crystal & symmetry & functional & remark & result \\
\hline
Cs₃AgTe₂O₈ & P-3m1, No. 164 & r²SCAN shifted to the HSE06 gap & - & refractive index at 589 nm (across c) 1.83; refractive index at 589 nm (along c) 1.85 \\
C₁₁H₁₁N₅O₄ & P-1, No. 2 & r²SCAN+rVV10 & - & electron density of states mass 11 m_e; effective density of conduction states at 300 K 8.7e+20 per cm³; distance to the next conduction band 0.00 eV; hole mass 3.5 m_e; hole density of states mass 4.5 m_e; effective density of valence states at 300 K 2.4e+20 per cm³ \\
MgPd₁₄Pt intermetallic & P4/mmm, No. 123 & DFT-r2SCAN & - & field gradient Vzz (Mg) -0.24 ×10²¹ V/m²; field gradient's asymmetry (Mg) 0.00; quadrupole coupling size (Mg) 1.14 MHz; highest NQR line (Mg) 0.342 MHz \\
Mg₅InSn₆ intermetallic & Immm, No. 71 & DFT-r2SCAN & - & interband ε2 (0.5 eV) 127; interband ε2 (0.75 eV) 69; interband ε2 (1 eV) 35; interband ε2 (1.25 eV) 26; interband ε2 (1.5 eV) 19; interband ε2 (2 eV) 19 \\
GdTeBr & Pmmn, No. 59 & r²SCAN+rVV10 & - & hole density of states mass 1.2 m_e; effective density of valence states at 300 K 3.2e+19 per cm³; distance to the next valence band of its spin 0.32 eV \\
Zr₂Ni₂Zn intermetallic & P4/mbm, No. 127 & DFT-r2SCAN & - & resistivity times mean free path along worst axis 15.0 ×10⁻¹⁶ Ω m² \\
Ca₂LaNi₂ intermetallic & C2/c, No. 15 & DFT-r2SCAN & - & electrons per atom (filled shells, La 5d) 2.6; band centre from the Fermi level (filled shells, La 5d) -1.59 eV; electrons per atom (filled shells, La 4f) 0.2; band centre from the Fermi level (filled shells, La 4f) -1.39 eV; electrons per atom (filled shells, Ni 3d) 9.0; band centre from the Fermi level (filled shells, Ni 3d) -1.67 eV \\
ZrNiAs2 & P4/nmm & DFT-r2SCAN & - & bulk modulus 138 GPa \\
SrCaAg₃ intermetallic & Cmcm, No. 63 & DFT-r2SCAN & metallic, and in good metals electrons carry most of the heat & bulk over shear modulus 2.52; longitudinal sound speed 3.32 km/s; transverse sound speed 1.69 km/s; mean sound speed 1.89 km/s; Debye temperature 188 K; minimum lattice thermal conductivity 0.42 W/(m K) \\
Co₄Sb₃As & Pmm2, No. 25 & DFT-r2SCAN & - & electrons per atom (filled shells, Co 3d) 8.0; band centre from the Fermi level (filled shells, Co 3d) -1.78 eV; electrons per atom (filled shells, Sb 5s) 1.6; band centre from the Fermi level (filled shells, Sb 5s) -10.00 eV; electrons per atom (filled shells, Sb 5p) 3.4; band centre from the Fermi level (filled shells, Sb 5p) -4.02 eV \\
TaV₆W₅ intermetallic & Immm, No. 71 & DFT-r2SCAN & - & unscreened plasma energy of free electrons 6.73 eV; least unscreened plasma energy over polarisations 6.33 eV; lowest plasmon 16.35 eV; sunlight absorbed by an opaque piece 36 %; daylight through a 10 nm film 18 %; width of hyperbolic range 0.00 eV \\
CsPF₆ & R-3m, No. 166 & DFT-r2SCAN & - & field gradient Vzz (Cs) 4.78 ×10²¹ V/m²; field gradient's asymmetry (Cs) 0.00; quadrupole coupling size (Cs) 0.396 MHz; highest NQR line (Cs) 0.085 MHz; field gradient Vzz (P) -0.023 ×10²¹ V/m²; field gradient's asymmetry (P) 0.00 \\